DFT results

formula & symmetry & case & functional & E_vac − E_F [eV] \\
\hline
monoclinic Nb2 Ni7(130) & C2/m & ISPIN = 1 & r2SCAN & 4.52 \\
hexagonal Ba1 Si2(112̄0) & P6/mmm & - & r2SCAN & 2.93 \\
orthorhombic Fe1 Gd1 Ni4(201) & Cmmm & - & r2SCAN & 3.93 \\
NiBi3 & Im-3 & (100) surface, no spin & r²SCAN+rVV10 & 4.29 \\
tetragonal As1 La1 Ni2 Sb1(112) & P4/nmm & ISPIN = 1 & r2SCAN & 4.01 \\
orthorhombic Ge1 Y2(001) & Pnma & - & r2SCAN & 3.24 \\
orthorhombic B4 Cr1(101) & Pnnm & ISPIN = 1 & r²SCAN+rVV10 & 5.33 \\
tetragonal Ag8 Y1(100) & I4/mmm & - & r2SCAN & 4.25 \\
cubic Bi4 Nd3 Ni3(110) & I4̄3d & ISPIN = 1 & r2SCAN & 3.94 \\
Sc3PN & Pnma & (121) surface & r2SCAN & 2.80 \\
tetragonal Nb4 W5(114) & I4/mmm & - & r2SCAN & 4.09 \\
LiLaBi2 & P4/nmm & (103) surface & r2SCAN & 3.93 \\
LaPdSn2 & Cmcm & (110) surface & r2SCAN & 3.37 \\
rock-salt ZrS & Fm-3m & (100) surface & r2SCAN & 3.22 \\
hexagonal Ca1 Ge1 Zn1(0001) & P6₃/mmc & - & r2SCAN & 1.71 \\
monoclinic Si4 Y5(011) & P2₁/c & - & r2SCAN & 3.51 \\